DFT results

hexagonal La3Mg3PtSi2 (P-62m) by r²SCAN → formation enthalpy -0.77 eV atom⁻¹
tetragonal ReCoCu2AuGe (P4/nmm) by r²SCAN → formation enthalpy 0.06 eV atom⁻¹
trigonal AgZn5C3 (P3m1) by r²SCAN → formation enthalpy 0.75 eV atom⁻¹
tetragonal TiMnAuP (P4/nmm) by r2SCAN+rVV10 → formation enthalpy -0.78 eV atom⁻¹
tetragonal CoZn (P4/mmm) by r²SCAN → formation enthalpy 0.01 eV atom⁻¹
NbTeF2 (P2/m) by r2SCAN+rVV10 → formation enthalpy -2.12 eV atom⁻¹
Sc2TiO5 (Pnma) by r²SCAN → formation enthalpy -3.63 eV atom⁻¹
monoclinic MnRuCu3As (Pm) by r²SCAN → formation enthalpy -0.14 eV atom⁻¹
hexagonal MnAuGa (P63/mmc) by r²SCAN → formation enthalpy -0.27 eV atom⁻¹
tetragonal MoNiIrSi2 (I4/mmm) by r²SCAN → formation enthalpy -0.36 eV atom⁻¹
tetragonal Ba2Fe3IrAs4 (P4/nmm) by r²SCAN → formation enthalpy -0.58 eV atom⁻¹
trigonal Mn3Ti2TcO9 (P3c1) by r2SCAN+U → formation enthalpy -2.48 eV atom⁻¹
Li2BeC3 (Pmma) by r²SCAN → formation enthalpy 0.05 eV atom⁻¹
orthorhombic CaBe4CN2 (Amm2) by r²SCAN → formation enthalpy -0.87 eV atom⁻¹
triclinic RuNF2 (P-1) by r2SCAN+rVV10 → formation enthalpy -1.30 eV atom⁻¹
tetragonal Li7O3 (P4/nmm) by r²SCAN → formation enthalpy -1.76 eV atom⁻¹
Rh5As2 (P4/nmm) by r2SCAN+rVV10 → formation enthalpy -0.40 eV atom⁻¹
orthorhombic Ti4CoIr (Pmn21) by r²SCAN → formation enthalpy -0.46 eV atom⁻¹
monoclinic NiFe2Cl6 (P2/m) by r2SCAN+U+rVV10 → formation enthalpy -0.98 eV atom⁻¹
triclinic Sn6Ge (P-1) by r²SCAN → formation enthalpy 0.02 eV atom⁻¹
hexagonal VWC2 (P63/mmc) by r²SCAN → formation enthalpy -0.24 eV atom⁻¹
monoclinic MnScO3 (Cc) by r²SCAN → formation enthalpy -2.92 eV atom⁻¹
monoclinic GaGeF7 (C2), spin-unpolarized by r2SCAN+U+rVV10 → formation enthalpy -2.70 eV atom⁻¹
monoclinic CdCr2S3 (Cc) by r²SCAN → formation enthalpy -0.70 eV atom⁻¹